Computed values

r2SCAN+rVV10 predicts that a shorted capacitor of polar (Pca21) Hf0.5Zr0.5O2 (001) between Pd(111) electrodes (8 cation planes thick, ordered alloy, fcc Pd strained to fit the film, abrupt single-domain model, polarization counted from cubic fluorite, at the interface that the polarization points toward) (remark: not checked against measurements; the electrode is strained by up to 5.4%) has a number of contacts from film O to electrode Pd, normalized by interface area of 7.6 per nm², a length of the shortest contact between oxygen in the film and palladium in the electrode of 2.22 Å, a ⟨d⟩ of O(film)–Pd(electrode) contacts of 2.24 Å, a number of contacts from film Zr to electrode Pd, normalized by interface area of 15.1 per nm², a length of the shortest contact between zirconium in the film and palladium in the electrode of 2.75 Å and a ⟨d⟩ of Zr(film)–Pd(electrode) contacts of 3.05 Å.

r2SCAN+rVV10 predicts that a shorted capacitor of polar (Pca21) ZrO2 (001) between Pd(111) electrodes (8 cation planes thick, fcc Pd strained to fit the film, abrupt single-domain model, polarization counted from cubic fluorite, at the interface that the polarization points away from) (remark: not checked against measurements; the electrode is strained by up to 5.9%) has a number of contacts from film O to electrode Pd, normalized by interface area of 15.0 per nm², a length of the shortest contact between oxygen in the film and palladium in the electrode of 2.12 Å, a ⟨d⟩ of O(film)–Pd(electrode) contacts of 2.15 Å, a number of contacts from film Zr to electrode Pd, normalized by interface area of 18.8 per nm², a length of the shortest contact between zirconium in the film and palladium in the electrode of 2.95 Å and a ⟨d⟩ of Zr(film)–Pd(electrode) contacts of 3.31 Å.

r2SCAN+rVV10 predicts that ferroelectric t-KNbO$_3$(001) (P4mm) between (001)-oriented palladium plates with no voltage across them (17 cation planes thick, ending in NbO2, fcc Pd strained to fit the film, abrupt single-domain model, at the interface that the polarization points away from) (remark: not checked against measurements) has a number of contacts from film O to electrode Pd, normalized by interface area of 12.7 per nm², a length of the shortest contact between oxygen in the film and palladium in the electrode of 2.19 Å, a ⟨d⟩ of O(film)–Pd(electrode) contacts of 2.19 Å, a number of contacts from film Nb to electrode Pd, normalized by interface area of 25.4 per nm², a length of the shortest contact between niobium in the film and palladium in the electrode of 3.00 Å and a ⟨d⟩ of Nb(film)–Pd(electrode) contacts of 3.00 Å.